Computed values

formula	symmetry	system	theory	conduction band minimum below the vacuum level [eV]
CuSbS(0 1 0) slab	Pnma	slab thickness = 5.9 Å	DFT-HSE06	4.20
GaIn2P2Sb(0 1 0) slab	Imm2	slab thickness = 18.8 Å	r2SCAN+D3(BJ)	3.76